With RPBE ΔSCF on r²SCAN+rVV10 geometries, we obtain for a surface Rh atom (bonded to 9 Rh, and to Co of the adsorbate; level with the adsorbate-free surface's top heavy atom) beside reacted Co(CO)3(NO) (split into C2CoNO3 (on Rh) and CO (on Rh)) on bare Rh(111) (coverage 1.01 per nm²) (remark: its lab check passed, but had no case like this; other products may be lower) a Rh 3d5/2 core-level binding energy relative to EF (calibrated against one experimental peak) of 306.85 eV and a Rh 3d5/2 CLS relative to the substrate component of -0.37 eV.